Simulation summary

[PBEsol] barium aluminum zirconium oxide BaAl2ZrO6 (R32, #155), under 3 GPa pressure: calculated min. direct gap = 3.090 eV
[r2SCAN] RbAlP (C2/m): hole effective mass (harmonic mean over directions) = 0.484 m0
[BEEF-vdW] CdZrSi2O7 (C2), -4.5% uniaxial strain along [100] (remark: doubtful): hole effective mass (harmonic mean over directions) = 2.013 m0
[PBEsol] strontium lanthanum nitride Sr5LaN4 (C2/m, #12), biaxially strained by +1% in the (100) plane: mean atomic volume = 23.7 Å^3/atom
[r2SCAN] potassium rubidium uranium oxide KRbU2O6 (Fm-3m, #225), uniaxial strain ∥ [111]: +3%: maximum spin magnetic moment on a single atom = 1.086 Bohr magnetons, 50th-percentile optical transition energy = 7.037 eV, energy relative to the unstrained structure = 6.246 meV/atom, uniaxial stress (tension positive) = 4.323 GPa
[HSE06] Lu3CAs (Cmcm, #63), constrained to the Sc3CAs lattice: calculated band gap = 0.00 eV
[TASK] Sr3AsClBr2 (P4/mmm): calculated band gap = 2.84 eV
[LDA] Ru-Co-Al compound Ru2CoAl (P4/mmm, #123): calculated band gap = 0.00 eV
[r²SCAN+rVV10] zeta phase Zn13Fe, biaxially strained by +2.4% in the (001) plane: calculated band gap = 0.00 eV
[PBEsol] scandium silicide Sc8Si (I4/mmm, #139), constrained to the Hf8Si lattice: C33 = 103.8 GPa, C44 = 45.31 GPa, VRH Poisson's ratio = 0.319, isotropic aggregate V_P = 5.913 km/s, polycrystalline shear wave velocity = 3.052 km/s, Debye temperature Θ_D from the average sound velocity = 373.2 K
[PET-OMat-S (machine-learned potential)] Mo-Ag-Co-Al compound Mo2Ag2CoAl3 (P4mm, #99): lowest zone-centre optic mode frequency (negative when imaginary) = 92.49 cm^-1
[PBEsol] Sr-Rh-Ni-Sn compound Sr2Rh4NiSn3 (P-4m2, #115): E_f = -0.47 eV per atom
[r2SCAN] Fe-Rh-Ga compound FeRh2Ga3 (P4/mmm, #123), constrained to the FeRh2Al3 lattice: D(E) averaged from about 0.2 eV below to about 0.2 eV above E_F = 0.289 states/eV per atom, Hill shear modulus = 107.7 GPa, E_VRH = 279.9 GPa, C11 = 363.2 GPa, C12 = 166.3 GPa, C13 = 168.9 GPa
[PET-OMAD-S (machine-learned potential)] vanadium molybdenum nitride VMo5N3 (P3m1, #156) (remark: without LO-TO splitting): highest-frequency Γ mode without LO–TO splitting = 670 cm^-1
[vdW-DF] Pd8TeS (P-4), +1.5% shear strain between [110] and [001]: D(E) averaged from about 0.2 eV below to about 0.2 eV above E_F = 0.481 states/eV per atom
[r2SCAN] titanium indium arsenide Ti4InAs3 (P63/mmc, #194), biaxially strained by +3% in the (11-20) plane: out-of-plane strain normal to (11-20) = -2.503 %